Relaxed structures from a DFT study of Ta at the Σ19 (331)[1-10] symmetric tilt grain boundary in fcc Cu

They can include metastable forms and reference structures, such as a clean host or a free molecule. Learned potentials proposed many of the starting structures, and made any amorphous part.

A slab (Cu223Ta), relaxed in r2SCAN with the first 40 atoms held:
224
Lattice="10.1135 0 0 5.0567 11.0209 0 0 0 35.09" pbc="T T F"
Cu 2.552 3.727 16.193
Cu 5.08 3.727 16.193
Cu 7.609 3.727 16.193
Cu 10.136 3.727 16.193
Cu 6.344 9.017 16.222
Cu 8.873 9.017 16.222
Cu 11.401 9.017 16.222
Cu 13.929 9.017 16.222
Cu 5.08 7.002 16.866
Cu 7.609 7.002 16.866
Cu 10.136 7.002 16.866
Cu 12.665 7.002 16.866
Cu 1.288 1.802 16.977
Cu 3.816 1.802 16.977
Cu 6.344 1.802 16.977
Cu 8.873 1.802 16.977
Cu 3.816 5.092 17.889
Cu 6.344 5.092 17.889
Cu 8.873 5.092 17.889
Cu 11.401 5.092 17.889
Cu 6.344 10.6 18.014
Cu 8.873 10.6 18.014
Cu 11.401 10.6 18.014
Cu 13.929 10.6 18.014
Cu 3.816 7.354 18.901
Cu 6.344 7.354 18.901
Cu 8.873 7.354 18.901
Cu 11.401 7.354 18.901
Cu 2.552 1.525 19.023
Cu 5.08 1.525 19.023
Cu 7.609 1.525 19.023
Cu 10.136 1.525 19.023
Cu 3.816 3.534 19.698
Cu 6.344 3.534 19.698
Cu 8.873 3.534 19.698
Cu 11.401 3.534 19.698
Cu 5.08 9.261 19.727
Cu 7.609 9.261 19.727
Cu 10.136 9.261 19.727
Cu 12.665 9.261 19.727
Cu 1.291 0.406 6.471
Cu 3.82 0.406 6.471
Cu 6.348 0.406 6.471
Cu 8.877 0.406 6.47
Cu 5.084 5.935 6.474
Cu 7.613 5.934 6.475
Cu 10.141 5.934 6.474
Cu 12.67 5.934 6.474
Cu 3.82 3.914 7.165
Cu 6.349 3.914 7.165
Cu 8.877 3.914 7.165
Cu 11.405 3.914 7.165
Cu 5.084 9.422 7.181
Cu 7.612 9.422 7.181
Cu 10.14 9.422 7.181
Cu 12.669 9.422 7.181
Cu 2.554 1.915 7.946
Cu 5.083 1.915 7.946
Cu 7.612 1.915 7.946
Cu 10.14 1.915 7.945
Cu 3.819 7.436 7.968
Cu 6.347 7.436 7.968
Cu 8.876 7.436 7.967
Cu 11.404 7.436 7.968
Cu 2.554 5.366 8.825
Cu 5.082 5.366 8.825
Cu 7.611 5.366 8.826
Cu 10.139 5.365 8.825
Cu 6.346 10.882 8.837
Cu 8.875 10.882 8.838
Cu 11.403 10.882 8.838
Cu 13.931 10.882 8.837
Cu 3.818 3.309 9.616
Cu 6.346 3.309 9.616
Cu 8.874 3.309 9.616
Cu 11.402 3.309 9.616
Cu 5.082 8.853 9.646
Cu 7.61 8.852 9.646
Cu 10.138 8.852 9.645
Cu 12.667 8.852 9.646
Cu 3.818 6.822 10.445
Cu 6.346 6.822 10.445
Cu 8.874 6.822 10.444
Cu 11.403 6.822 10.444
Cu 2.553 1.295 10.457
Cu 5.082 1.295 10.457
Cu 7.61 1.295 10.457
Cu 10.138 1.294 10.456
Cu 2.553 4.756 11.241
Cu 5.082 4.757 11.241
Cu 7.61 4.756 11.241
Cu 10.138 4.757 11.24
Cu 6.346 10.309 11.304
Cu 8.875 10.309 11.305
Cu 11.402 10.309 11.305
Cu 13.931 10.309 11.304
Cu 1.288 2.72 12.087
Cu 3.817 2.721 12.088
Cu 6.345 2.721 12.087
Cu 8.874 2.72 12.087
Cu 5.082 8.292 12.1
Cu 7.61 8.291 12.099
Cu 10.138 8.291 12.099
Cu 12.666 8.291 12.099
Cu 3.817 6.218 12.858
Cu 6.346 6.218 12.859
Cu 8.874 6.218 12.858
Cu 11.402 6.218 12.857
Cu 2.553 0.717 12.972
Cu 5.081 0.716 12.973
Cu 7.61 0.717 12.972
Cu 10.138 0.716 12.971
Cu 2.553 4.17 13.688
Cu 5.082 4.171 13.688
Cu 7.611 4.171 13.688
Cu 10.138 4.171 13.687
Cu 6.346 9.752 13.807
Cu 8.874 9.751 13.807
Cu 11.402 9.751 13.808
Cu 13.93 9.751 13.808
Cu 5.083 7.679 14.487
Cu 7.612 7.679 14.487
Cu 10.14 7.679 14.486
Cu 12.667 7.679 14.486
Cu 1.29 2.16 14.575
Cu 3.819 2.16 14.575
Cu 6.348 2.159 14.575
Cu 8.876 2.159 14.575
Cu 3.817 5.635 15.271
Cu 6.347 5.635 15.272
Cu 8.875 5.635 15.271
Cu 11.403 5.635 15.271
Cu 2.553 0.103 15.591
Cu 5.081 0.102 15.593
Cu 7.61 0.103 15.59
Cu 10.138 0.103 15.591
Cu 5.081 5.647 20.292
Cu 7.608 5.65 20.302
Cu 10.137 5.652 20.29
Cu 12.667 5.651 20.301
Cu 1.288 0.155 20.629
Cu 3.816 0.156 20.627
Cu 6.346 0.157 20.626
Cu 8.874 0.155 20.629
Cu 3.819 7.701 21.32
Cu 6.34 7.701 21.319
Cu 8.871 7.696 21.315
Cu 11.402 7.697 21.316
Cu 2.55 2.187 21.416
Cu 5.08 2.19 21.414
Cu 7.609 2.187 21.416
Cu 10.137 2.188 21.419
Cu 3.813 4.268 22.091
Cu 6.344 4.268 22.091
Cu 8.876 4.272 22.087
Cu 11.396 4.272 22.086
Cu 5.079 9.716 22.224
Cu 7.606 9.711 22.226
Cu 10.136 9.707 22.204
Cu 12.665 9.711 22.227
Cu 5.079 6.257 22.913
Cu 7.604 6.259 22.914
Cu 10.136 6.257 22.915
Cu 12.667 6.259 22.913
Cu 3.811 0.729 23.042
Cu 6.348 0.729 23.043
Cu 1.288 0.73 23.056
Cu 8.871 0.731 23.056
Cu 2.541 2.812 23.793
Cu 5.082 2.795 23.794
Cu 7.62 2.811 23.793
Cu 10.137 2.801 23.807
Cu 3.818 8.263 23.818
Cu 6.343 8.264 23.819
Cu 8.871 8.255 23.806
Cu 11.402 8.254 23.805
Cu 3.821 4.818 24.576
Cu 6.339 4.818 24.577
Cu 8.873 4.831 24.577
Cu 11.399 4.832 24.577
Cu 5.079 10.3 24.683
Cu 7.607 10.299 24.7
Cu 10.137 10.288 24.655
Cu 12.666 10.3 24.701
Cu 3.793 1.342 25.449
Cu 6.367 1.343 25.449
Cu 5.081 6.817 25.428
Cu 7.596 6.808 25.416
Cu 10.136 6.821 25.429
Cu 12.678 6.807 25.415
Cu 1.281 1.332 25.475
Cu 8.88 1.332 25.476
Cu 2.543 3.396 26.229
Cu 5.08 3.375 26.23
Cu 7.616 3.395 26.229
Cu 10.137 3.39 26.229
Cu 6.333 8.841 26.279
Cu 8.845 8.812 26.274
Cu 11.429 8.811 26.274
Cu 13.939 8.84 26.279
Cu 3.819 5.415 27.085
Cu 6.342 5.415 27.086
Cu 8.874 5.433 27.085
Cu 11.4 5.433 27.084
Cu 5.081 10.94 27.165
Cu 7.569 10.941 27.223
Ta 10.139 10.904 27.214
Cu 12.707 10.943 27.225
Cu 1.279 1.957 27.919
Cu 3.781 1.985 27.936
Cu 6.38 1.986 27.937
Cu 8.883 1.957 27.919
Cu 5.081 7.364 27.938
Cu 7.588 7.367 27.91
Cu 10.138 7.384 27.93
Cu 12.688 7.366 27.91
Cu 2.537 4.003 28.619
Cu 5.081 3.967 28.605
Cu 7.625 4.003 28.62
Cu 10.138 3.976 28.595
Cu 6.329 9.378 28.639
Cu 13.948 9.377 28.638
Cu 8.845 9.337 28.746
Cu 11.434 9.336 28.745

A slab (Cu223Ta), relaxed in r2SCAN with the first 40 atoms held:
224
Lattice="10.1135 0 0 5.0567 11.0209 0 0 0 35.09" pbc="T T F"
Cu 2.552 3.727 16.193
Cu 5.08 3.727 16.193
Cu 7.609 3.727 16.193
Cu 10.136 3.727 16.193
Cu 6.344 9.017 16.222
Cu 8.873 9.017 16.222
Cu 11.401 9.017 16.222
Cu 13.929 9.017 16.222
Cu 5.08 7.002 16.866
Cu 7.609 7.002 16.866
Cu 10.136 7.002 16.866
Cu 12.665 7.002 16.866
Cu 1.288 1.802 16.977
Cu 3.816 1.802 16.977
Cu 6.344 1.802 16.977
Cu 8.873 1.802 16.977
Cu 3.816 5.092 17.889
Cu 6.344 5.092 17.889
Cu 8.873 5.092 17.889
Cu 11.401 5.092 17.889
Cu 6.344 10.6 18.014
Cu 8.873 10.6 18.014
Cu 11.401 10.6 18.014
Cu 13.929 10.6 18.014
Cu 3.816 7.354 18.901
Cu 6.344 7.354 18.901
Cu 8.873 7.354 18.901
Cu 11.401 7.354 18.901
Cu 2.552 1.525 19.023
Cu 5.08 1.525 19.023
Cu 7.609 1.525 19.023
Cu 10.136 1.525 19.023
Cu 3.816 3.534 19.698
Cu 6.344 3.534 19.698
Cu 8.873 3.534 19.698
Cu 11.401 3.534 19.698
Cu 5.08 9.261 19.727
Cu 7.609 9.261 19.727
Cu 10.136 9.261 19.727
Cu 12.665 9.261 19.727
Cu 1.291 0.405 6.471
Cu 3.82 0.406 6.47
Cu 6.348 0.406 6.47
Cu 8.876 0.406 6.471
Cu 5.085 5.935 6.474
Cu 7.612 5.935 6.474
Cu 10.142 5.935 6.474
Cu 12.669 5.935 6.474
Cu 3.82 3.914 7.165
Cu 6.348 3.914 7.165
Cu 8.877 3.914 7.165
Cu 11.405 3.914 7.165
Cu 5.084 9.421 7.18
Cu 7.612 9.421 7.181
Cu 10.14 9.421 7.18
Cu 12.669 9.421 7.18
Cu 2.555 1.915 7.946
Cu 5.083 1.915 7.945
Cu 7.611 1.915 7.945
Cu 10.14 1.915 7.945
Cu 3.819 7.436 7.967
Cu 6.347 7.436 7.967
Cu 8.875 7.436 7.968
Cu 11.404 7.436 7.968
Cu 2.554 5.366 8.826
Cu 5.082 5.366 8.825
Cu 7.611 5.366 8.825
Cu 10.139 5.366 8.826
Cu 6.346 10.882 8.837
Cu 8.874 10.882 8.837
Cu 11.403 10.882 8.836
Cu 13.931 10.882 8.837
Cu 3.817 3.309 9.616
Cu 6.346 3.309 9.616
Cu 8.874 3.309 9.616
Cu 11.402 3.309 9.616
Cu 5.082 8.852 9.645
Cu 7.61 8.852 9.645
Cu 10.138 8.852 9.645
Cu 12.666 8.852 9.645
Cu 3.818 6.822 10.444
Cu 6.346 6.822 10.444
Cu 8.874 6.822 10.445
Cu 11.403 6.822 10.445
Cu 2.553 1.295 10.456
Cu 5.082 1.295 10.456
Cu 7.61 1.295 10.456
Cu 10.138 1.295 10.456
Cu 2.553 4.756 11.242
Cu 5.081 4.756 11.241
Cu 7.61 4.756 11.241
Cu 10.138 4.756 11.242
Cu 6.346 10.309 11.303
Cu 8.874 10.309 11.305
Cu 11.403 10.309 11.304
Cu 13.931 10.309 11.304
Cu 1.289 2.72 12.087
Cu 3.817 2.72 12.087
Cu 6.346 2.721 12.087
Cu 8.874 2.72 12.087
Cu 5.081 8.291 12.099
Cu 7.609 8.291 12.099
Cu 10.138 8.292 12.099
Cu 12.666 8.292 12.099
Cu 3.817 6.218 12.857
Cu 6.345 6.218 12.858
Cu 8.873 6.218 12.858
Cu 11.402 6.218 12.859
Cu 2.553 0.716 12.971
Cu 5.081 0.716 12.971
Cu 7.609 0.716 12.972
Cu 10.138 0.716 12.971
Cu 2.553 4.17 13.688
Cu 5.081 4.171 13.688
Cu 7.611 4.171 13.688
Cu 10.138 4.17 13.688
Cu 6.345 9.752 13.806
Cu 8.874 9.751 13.807
Cu 11.403 9.752 13.808
Cu 13.931 9.751 13.807
Cu 5.084 7.679 14.486
Cu 7.612 7.679 14.487
Cu 10.14 7.679 14.486
Cu 12.669 7.679 14.486
Cu 1.29 2.159 14.575
Cu 3.818 2.159 14.575
Cu 6.347 2.16 14.575
Cu 8.876 2.159 14.575
Cu 3.818 5.635 15.271
Cu 6.347 5.635 15.271
Cu 8.875 5.635 15.271
Cu 11.403 5.635 15.272
Cu 2.553 0.102 15.591
Cu 5.081 0.103 15.59
Cu 7.61 0.103 15.591
Cu 10.138 0.102 15.591
Cu 5.081 5.647 20.302
Cu 7.608 5.646 20.302
Cu 10.137 5.648 20.302
Cu 12.665 5.648 20.301
Cu 1.288 0.162 20.618
Cu 3.817 0.159 20.626
Cu 6.346 0.155 20.62
Cu 8.873 0.159 20.626
Cu 3.817 7.689 21.32
Cu 6.343 7.688 21.323
Cu 8.869 7.689 21.32
Cu 11.4 7.692 21.32
Cu 2.552 2.195 21.413
Cu 5.084 2.195 21.417
Cu 7.604 2.195 21.416
Cu 10.137 2.194 21.413
Cu 3.816 4.268 22.105
Cu 6.343 4.274 22.103
Cu 8.869 4.269 22.105
Cu 11.399 4.271 22.087
Cu 5.085 9.712 22.207
Cu 7.601 9.712 22.207
Cu 10.134 9.708 22.213
Cu 12.666 9.708 22.213
Cu 5.077 6.255 22.937
Cu 7.608 6.254 22.938
Cu 10.131 6.253 22.922
Cu 12.668 6.253 22.923
Cu 1.286 0.734 23.037
Cu 3.816 0.736 23.037
Cu 6.343 0.731 23.036
Cu 8.869 0.735 23.037
Cu 2.552 2.802 23.796
Cu 5.082 2.807 23.808
Cu 7.606 2.807 23.809
Cu 10.135 2.802 23.797
Cu 3.828 8.268 23.805
Cu 6.344 8.258 23.819
Cu 8.86 8.269 23.805
Cu 11.401 8.251 23.806
Cu 3.817 4.828 24.621
Cu 6.343 4.83 24.607
Cu 8.869 4.827 24.621
Cu 11.4 4.823 24.588
Cu 5.079 10.301 24.656
Cu 7.606 10.302 24.657
Cu 10.141 10.287 24.657
Cu 12.658 10.287 24.658
Cu 3.831 1.31 25.441
Cu 8.857 1.31 25.442
Cu 10.113 6.84 25.428
Cu 12.688 6.84 25.428
Cu 1.286 1.324 25.452
Cu 6.344 1.321 25.454
Cu 5.085 6.829 25.456
Cu 7.602 6.829 25.456
Cu 2.583 3.337 26.238
Cu 10.103 3.337 26.238
Cu 5.09 3.372 26.246
Cu 7.596 3.372 26.246
Cu 11.4 8.845 26.271
Cu 6.344 8.863 26.265
Cu 8.864 8.87 26.27
Cu 13.936 8.869 26.27
Cu 6.343 5.432 27.131
Cu 5.082 10.943 27.124
Cu 7.606 10.943 27.124
Cu 10.14 10.925 27.125
Cu 12.663 10.925 27.126
Cu 3.854 5.434 27.189
Cu 8.833 5.432 27.187
Ta 11.401 5.396 27.188
Cu 1.287 1.91 27.909
Cu 3.838 1.887 27.894
Cu 6.344 1.886 27.921
Cu 8.85 1.888 27.893
Cu 5.09 7.438 27.939
Cu 7.599 7.437 27.94
Cu 10.099 7.467 27.966
Cu 12.701 7.468 27.966
Cu 5.098 3.893 28.621
Cu 7.59 3.893 28.621
Cu 6.345 9.46 28.617
Cu 8.856 9.49 28.644
Cu 11.402 9.455 28.631
Cu 13.947 9.49 28.645
Cu 2.585 3.849 28.732
Cu 10.104 3.849 28.732
